{"compound": "wet-etch step in which HBr in water breaks the In-P bond of the InP cluster model In(OH)2(H2O)-PH2", "system": "extra explicit H2O: 3, etchant: 1 mol/L, preassociated, pathway: metal binds incoming ligand first", "method": "ωB97M-V/SMD//B3LYP-D4", "remark": "this method missed its lab check; a lower path may exist; the metal has fewer neighbors than in many solids, so may react far more easily than its film; the metal may hold too few waters; ωB97M-V's barriers on metals are below measured ones", "gas-phase electronic contribution to ΔG‡ at 25 °C [kJ/mol]": 199.7, "ΔΔG‡_solv (continuum model, 25 °C) [kJ/mol]": -67.4, "zero-point energy contribution to the Gibbs free energy of activation at 25 °C [kJ/mol]": -10.6, "thermal enthalpy contribution to ΔG‡ at 25 °C [kJ/mol]": 1.4, "−TΔ‡S (25 °C) [kJ/mol]": -2.5}
{"compound": "aqueous Si–N bond cleavage in Si(NH2)2F-NHSiH3 (Si3N4 cluster model) by H2O with the assistance of HF", "system": "3 extra explicit H2O, [etchant] = 1 M, associative pathway", "method": "ωB97M-V/SMD//B3LYP-D4", "remark": "this method missed its lab check; ωB97M-V's Si-N barriers are far below those from measured etch rates", "gas-phase electronic contribution to ΔG‡ at 25 °C [kJ/mol]": -16.7, "ΔΔG‡_solv (continuum model, 25 °C) [kJ/mol]": -27.9, "zero-point energy contribution to the Gibbs free energy of activation at 25 °C [kJ/mol]": 17.5, "thermal enthalpy contribution to ΔG‡ at 25 °C [kJ/mol]": -1.3, "−TΔ‡S (25 °C) [kJ/mol]": 57.3}
{"compound": "the aqueous cleavage of the Ga-N bond of GaCl2(H2O)-NH2 (a cluster model of GaN) by HCl", "system": "3 further explicit waters, etchant at 1 mol/L, its parts already together, a path on which the metal first binds the new group", "method": "ωB97M-V/SMD//B3LYP-D4", "remark": "this method missed its lab check; the metal has fewer neighbors than in many solids, so may react far more easily than its film; the metal may hold too few waters; ωB97M-V's barriers on metals are below measured ones", "gas-phase electronic contribution to ΔG‡ at 25 °C [kJ/mol]": 47.0, "ΔΔG‡_solv (continuum model, 25 °C) [kJ/mol]": 7.7, "zero-point energy contribution to the Gibbs free energy of activation at 25 °C [kJ/mol]": -6.6, "thermal enthalpy contribution to ΔG‡ at 25 °C [kJ/mol]": -2.0, "−TΔ‡S (25 °C) [kJ/mol]": 3.5}
{"compound": "Si–O bond cleavage in Si(OSiH3)(OH)2-OSiH3 (SiO2 cluster model) by two HF molecules in aqueous solution", "system": "extra explicit H2O: 3, etchant: 1 mol/L, preassociated, mechanism: associative", "method": "ωB97M-V/SMD//B3LYP-D4", "remark": "this method missed its lab check", "gas-phase electronic contribution to ΔG‡ at 25 °C [kJ/mol]": -23.5, "ΔΔG‡_solv (continuum model, 25 °C) [kJ/mol]": 4.5, "zero-point energy contribution to the Gibbs free energy of activation at 25 °C [kJ/mol]": 16.8, "thermal enthalpy contribution to ΔG‡ at 25 °C [kJ/mol]": -4.4, "−TΔ‡S (25 °C) [kJ/mol]": 67.1}
{"compound": "F⁻-induced Ge-Ge bond breaking in GeH(OH)2-GeH3 (a germanium cluster model) in water", "system": "3 extra explicit H2O, [etchant] = 1 M, associative pathway", "method": "ωB97M-V/SMD//B3LYP-D4", "remark": "this method missed its lab check; ωB97M-V's barriers for Ge and SiGe are far above those from measured etch rates", "gas-phase electronic contribution to ΔG‡ at 25 °C [kJ/mol]": -65.4, "ΔΔG‡_solv (continuum model, 25 °C) [kJ/mol]": 120.9, "zero-point energy contribution to the Gibbs free energy of activation at 25 °C [kJ/mol]": -2.0, "thermal enthalpy contribution to ΔG‡ at 25 °C [kJ/mol]": -4.6, "−TΔ‡S (25 °C) [kJ/mol]": 65.7}
{"compound": "aqueous cleavage of the Al-N bond of Al(OH)2(H2O)-NHAl(OH)2(H2O) (a cluster model of AlN) by NH2OH (by its O)", "system": "1 M etchant, 3 more waters treated explicitly, bond from the metal to the incoming group forms first", "method": "ωB97M-V/SMD//B3LYP-D4", "remark": "this method missed its lab check; the metal has fewer neighbors than in many solids, so may react far more easily than its film; the metal may hold too few waters; ωB97M-V's barriers on metals are below measured ones; forms with a further bridge, which can be much lower, were left out", "gas-phase electronic contribution to ΔG‡ at 25 °C [kJ/mol]": 45.2, "ΔΔG‡_solv (continuum model, 25 °C) [kJ/mol]": 10.5, "zero-point energy contribution to the Gibbs free energy of activation at 25 °C [kJ/mol]": -3.4, "thermal enthalpy contribution to ΔG‡ at 25 °C [kJ/mol]": -1.9, "−TΔ‡S (25 °C) [kJ/mol]": 5.3}
{"compound": "Si–O bond-breaking reaction of the SiO2 model cluster Si(OSiH3)F2-OSiH3 with AcOH in water", "system": "3 extra explicit H2O, [etchant] = 1 M, associative pathway", "method": "ωB97M-V/SMD//B3LYP-D4", "remark": "this method missed its lab check", "gas-phase electronic contribution to ΔG‡ at 25 °C [kJ/mol]": 4.0, "ΔΔG‡_solv (continuum model, 25 °C) [kJ/mol]": 7.9, "zero-point energy contribution to the Gibbs free energy of activation at 25 °C [kJ/mol]": 5.3, "thermal enthalpy contribution to ΔG‡ at 25 °C [kJ/mol]": -1.1, "−TΔ‡S (25 °C) [kJ/mol]": 61.1}
{"compound": "rupture of the B–O bond of B(OH)2-OSi(OH)3 (a molecular model of borosilicate glass) by the H2F3⁻ anion in water", "system": "3 extra explicit H2O, [etchant] = 1 M, associative pathway", "method": "ωB97M-V/SMD//B3LYP-D4", "remark": "this method missed its lab check", "gas-phase electronic contribution to ΔG‡ at 25 °C [kJ/mol]": -77.1, "ΔΔG‡_solv (continuum model, 25 °C) [kJ/mol]": 38.9, "zero-point energy contribution to the Gibbs free energy of activation at 25 °C [kJ/mol]": 11.0, "thermal enthalpy contribution to ΔG‡ at 25 °C [kJ/mol]": -3.9, "−TΔ‡S (25 °C) [kJ/mol]": 65.9}
{"compound": "the aqueous cleavage of the Si-N bond of Si(OH)2-NH in the ring Si(OH)2NH(SiH2NH)3 (a cluster model of silicon nitride) by water", "system": "3 further explicit waters, in pure water, associative path", "method": "ωB97M-V/SMD//B3LYP-D4", "remark": "this method missed its lab check; a lower path may exist; ωB97M-V's Si-N barriers are far below those from measured etch rates", "gas-phase electronic contribution to ΔG‡ at 25 °C [kJ/mol]": 26.6, "ΔΔG‡_solv (continuum model, 25 °C) [kJ/mol]": -3.4, "zero-point energy contribution to the Gibbs free energy of activation at 25 °C [kJ/mol]": 7.6, "thermal enthalpy contribution to ΔG‡ at 25 °C [kJ/mol]": -9.1, "−TΔ‡S (25 °C) [kJ/mol]": 65.6}
{"compound": "aqueous-phase reaction of HF with the cyclic silicon nitride cluster Si(OH)2NH(SiH2NH)3 that breaks the Si–N bond of Si(OH)2-NH", "system": "3 extra explicit H2O, [etchant] = 1 M, associative pathway", "method": "ωB97M-V/SMD//B3LYP-D4", "remark": "this method missed its lab check; ωB97M-V's Si-N barriers are far below those from measured etch rates", "gas-phase electronic contribution to ΔG‡ at 25 °C [kJ/mol]": 5.0, "ΔΔG‡_solv (continuum model, 25 °C) [kJ/mol]": -20.2, "zero-point energy contribution to the Gibbs free energy of activation at 25 °C [kJ/mol]": 12.3, "thermal enthalpy contribution to ΔG‡ at 25 °C [kJ/mol]": 1.5, "−TΔ‡S (25 °C) [kJ/mol]": 46.4}
{"compound": "Si–Ge bond cleavage in SiH2(GeH3)-GeH3 (SiGe cluster model) by HF2⁻ and NH4⁺ in aqueous solution", "system": "extra explicit H2O: 3, etchant: 1 mol/L, preassociated, mechanism: associative", "method": "ωB97M-V/SMD//B3LYP-D4", "remark": "this method missed its lab check; rough, as its top isn't a saddle; ωB97M-V's barriers for Ge and SiGe are far above those from measured etch rates", "gas-phase electronic contribution to ΔG‡ at 25 °C [kJ/mol]": 123.2, "ΔΔG‡_solv (continuum model, 25 °C) [kJ/mol]": -83.0, "zero-point energy contribution to the Gibbs free energy of activation at 25 °C [kJ/mol]": -2.2, "thermal enthalpy contribution to ΔG‡ at 25 °C [kJ/mol]": 2.1, "−TΔ‡S (25 °C) [kJ/mol]": 45.7}
{"compound": "wet-etch reaction in which aqueous OH⁻ cleaves the Si-O bond of SiF3-OPO(OH)2 (a molecular model of phosphosilicate glass)", "system": "3 extra explicit H2O, [etchant] = 1 M, associative pathway", "method": "ωB97M-V/SMD//B3LYP-D4", "remark": "this method missed its lab check", "gas-phase electronic contribution to ΔG‡ at 25 °C [kJ/mol]": -18.6, "ΔΔG‡_solv (continuum model, 25 °C) [kJ/mol]": 49.9, "zero-point energy contribution to the Gibbs free energy of activation at 25 °C [kJ/mol]": -3.5, "thermal enthalpy contribution to ΔG‡ at 25 °C [kJ/mol]": -1.1, "−TΔ‡S (25 °C) [kJ/mol]": 1.6}
{"compound": "Si–Ge bond cleavage in Si(SiH3)2(OH)-GeH3 (a cluster model of SiGe) by F⁻ in aqueous solution", "system": "3 extra explicit H2O, [etchant] = 1 M, associative pathway", "method": "ωB97M-V/SMD//B3LYP-D4", "remark": "this method missed its lab check; rough, as its top isn't a saddle; a lower path may exist; ωB97M-V's barriers for Ge and SiGe are far above those from measured etch rates", "gas-phase electronic contribution to ΔG‡ at 25 °C [kJ/mol]": -53.0, "ΔΔG‡_solv (continuum model, 25 °C) [kJ/mol]": 46.7, "zero-point energy contribution to the Gibbs free energy of activation at 25 °C [kJ/mol]": 5.4, "thermal enthalpy contribution to ΔG‡ at 25 °C [kJ/mol]": -1.1, "−TΔ‡S (25 °C) [kJ/mol]": 56.8}
{"compound": "attack of H2SO4(aq) that breaks the Si–N bond of SiF3-NHSiH3 (a cluster representing silicon nitride)", "system": "extra explicit H2O: 3, etchant: 1 mol/L, preassociated, mechanism: associative", "method": "ωB97M-V/SMD//B3LYP-D4", "remark": "this method missed its lab check; rough, as its top isn't a saddle; ωB97M-V's Si-N barriers are far below those from measured etch rates", "gas-phase electronic contribution to ΔG‡ at 25 °C [kJ/mol]": 28.7, "ΔΔG‡_solv (continuum model, 25 °C) [kJ/mol]": 47.0, "zero-point energy contribution to the Gibbs free energy of activation at 25 °C [kJ/mol]": -17.0, "thermal enthalpy contribution to ΔG‡ at 25 °C [kJ/mol]": 7.7, "−TΔ‡S (25 °C) [kJ/mol]": -19.6}
{"compound": "aqueous cleavage of the Si-O bond of Si(OH)3-OH by F⁻ with NH4⁺", "system": "extra explicit H2O: 3, etchant: 1 mol/L, preassociated, mechanism: associative", "method": "ωB97M-V/SMD//B3LYP-D4", "remark": "this method missed its lab check", "gas-phase electronic contribution to ΔG‡ at 25 °C [kJ/mol]": -83.8, "ΔΔG‡_solv (continuum model, 25 °C) [kJ/mol]": 76.6, "zero-point energy contribution to the Gibbs free energy of activation at 25 °C [kJ/mol]": 6.4, "thermal enthalpy contribution to ΔG‡ at 25 °C [kJ/mol]": 0.1, "−TΔ‡S (25 °C) [kJ/mol]": 51.3}
{"compound": "aqueous-phase silicon–nitrogen bond scission by F⁻ in silicon oxynitride modeled as the Si(OSiH3)3-NHSiH3 cluster", "system": "3 extra explicit H2O, [etchant] = 1 M, associative pathway", "method": "ωB97M-V/SMD//B3LYP-D4", "remark": "this method missed its lab check; ωB97M-V's Si-N barriers are far below those from measured etch rates", "gas-phase electronic contribution to ΔG‡ at 25 °C [kJ/mol]": -60.9, "ΔΔG‡_solv (continuum model, 25 °C) [kJ/mol]": 64.0, "zero-point energy contribution to the Gibbs free energy of activation at 25 °C [kJ/mol]": 8.1, "thermal enthalpy contribution to ΔG‡ at 25 °C [kJ/mol]": -11.8, "−TΔ‡S (25 °C) [kJ/mol]": 84.4}